First-principles data

With transition-state theory on HSE06-D3(BJ)//r²SCAN+rVV10, we obtain for the reaction O-WF4(OH)* + H2O → O-WF3(OH)2* + HF (co-reactant's ligand exchange; following O-H* + WF6 → O-WF5* + HF and then O-WF5* + H2O → O-WF4(OH)* + HF; the grafted W is bonded to one O of the surface) on (101)-oriented alpha-cristobalite SiO2 with a silanol number of 4.9 OH/nm2 (all single silanols) (periodic cell with a 1.63 nm² cross section) (remark: r2SCAN+rVV10 missed its lab check on barriers) a log10 of the rate constant of crossing the barrier in s⁻¹ (from the adsorbed state, 300 °C) of 0.9 and a log10 of the rate constant of crossing the barrier in s⁻¹ (from the adsorbed state, 400 °C) of 2.6.